First-principles data

lithium hafnium molybdenum oxide Li$_{2}$HfMoO$_{6}$ [R3]; CHGNet 0.3.0 (machine-learned potential); stiffness matrix element C11 146.3 GPa; stiffness matrix element C12 84.13 GPa; stiffness matrix element C13 18.75 GPa; stiffness matrix element C33 70.34 GPa; stiffness matrix element C44 0.23 GPa
ScBN$_{2}$ [P3m1]; MACE-MPA-0 (machine-learned potential) (remark: doubtful: the cell is unstable against strain in DFT); stiffness matrix element C11 167.4 GPa; stiffness matrix element C12 218.2 GPa; stiffness matrix element C13 139.1 GPa; stiffness matrix element C33 341.1 GPa; stiffness matrix element C44 -33.09 GPa